Formula & Space group & System & Method & Result \\
\hline
Sr2Mg2ZnIn3Si4 & Cm, no. 8 & - & DFT (r2SCAN) & density 4.529 g/cm³; mean distance to the nearest neighbour 2.794 Å; lattice constant a 16.40 Å; lattice constant b 4.775 Å; lattice constant c 7.945 Å; β of the conventional cell 118.4 ° \\
Nb5Se3S & Cm, no. 8 & - & DFT (r2SCAN) & density 7.330 g/cm³; mean distance to the nearest neighbour 2.589 Å; lattice constant a 13.89 Å; lattice constant b 3.415 Å; lattice constant c 9.742 Å; β of the conventional cell 134.0 ° \\
Sr2Cd3GaSn4 & P-4m2 & - & DFT (r2SCAN) & density 6.252 g/cm³; mean distance to the nearest neighbour 3.005 Å; lattice constant a 4.892 Å; lattice constant c 11.73 Å; mean distance from the Cd site to its first shell of neighbours 2.887 Å \\
InSnTe2 & P4/mmm & - & DFT (r2SCAN) & density 6.480 g/cm³; mean distance to the nearest neighbour 3.146 Å; lattice constant a 4.461 Å; lattice constant c 6.292 Å; mean distance from the Sn site to its 6 nearest neighbours 3.152 Å \\
LiGe2P3 & Cc, no. 9 & - & DFT (r2SCAN) & density 3.347 g/cm³; mean distance to the nearest neighbour 2.316 Å; lattice constant a 6.645 Å; lattice constant b 11.75 Å; lattice constant c 6.559 Å; β of the conventional cell 108.2 ° \\
Sr2Mn3Sb2O2 & I4/mmm, no. 139 & AFM, alternating (100) planes & DFT (r2SCAN) & density 5.684 g/cm³; mean distance to the nearest neighbour 2.503 Å \\
TaPd3Rh5 & Imm2, no. 44 & - & DFT (r2SCAN) & density 12.99 g/cm³; mean distance to the nearest neighbour 2.697 Å; lattice constant a 3.851 Å; lattice constant b 8.214 Å; lattice constant c 8.202 Å; mean distance from the Ta site to its 12 nearest neighbours 2.718 Å \\
CeNi2P2 & I4/mmm, no. 139 & biaxial ε_∥ = +1.6%, (100) plane & DFT (r2SCAN) & density 7.200 g/cm³; mean distance to the nearest neighbour 2.422 Å; shortest distance from P to its first shell of neighbours 2.268 Å; strain normal to the (100) plane -1.070 % \\
VMoF6 & P4/mmm, no. 123 & P4/mmm configuration, 67% heteroatomic pairs & DFT-PBEsol & density 3.467 g/cm³; mean distance to the nearest neighbour 1.976 Å \\
Ru4AgGa5 & P4/mmm & - & DFT (r2SCAN) & density 10.16 g/cm³; mean distance to the nearest neighbour 2.586 Å; lattice constant a 3.053 Å; lattice constant c 15.09 Å; mean distance from the Ag site to its 14 nearest neighbours 2.909 Å \\
Ta2WCo5Ni4 & Pmm2, no. 25 & - & DFT-PBEsol & density 12.85 g/cm³; mean distance to the nearest neighbour 2.488 Å; lattice constant a 3.556 Å; lattice constant b 3.656 Å; lattice constant c 10.68 Å; mean distance from the Ta site to its 12 nearest neighbours 2.554 Å \\
Ir4AgCu & Amm2, no. 38 & - & DFT (r2SCAN) & density 18.21 g/cm³; mean distance to the nearest neighbour 2.627 Å; lattice constant a 4.492 Å; lattice constant b 8.038 Å; lattice constant c 4.751 Å; mean distance from the Ir site to its 12 nearest neighbours 2.723 Å \\
Cs2TiF2Br4 & C2/m, no. 12 & - & hybrid DFT (HSE06) & density 3.612 g/cm³; mean distance to the nearest neighbour 2.446 Å; lattice constant a 12.76 Å; lattice constant b 7.758 Å; lattice constant c 7.655 Å; β of the conventional cell 125.5 ° \\
RbAsS3 & Immm & - & hybrid DFT (HSE06) & density 2.730 g/cm³; mean distance to the nearest neighbour 2.433 Å; lattice constant a 7.215 Å; lattice constant b 8.910 Å; lattice constant c 9.710 Å; mean distance from the Rb site to its 18 nearest neighbours 4.016 Å \\
Pd5Cu & P-6m2 & - & DFT (r2SCAN) & density 11.39 g/cm³; mean distance to the nearest neighbour 2.672 Å; lattice constant a 2.726 Å; lattice constant c 13.50 Å; mean distance from the Pd site to its 12 nearest neighbours 2.749 Å \\
YAg2In2 & I4/mmm, no. 139 & - & DFT (r2SCAN) & density 7.731 g/cm³; mean distance to the nearest neighbour 2.834 Å; lattice constant a 4.260 Å; lattice constant c 12.65 Å; mean distance from the In site to its 8 nearest neighbours 2.917 Å \\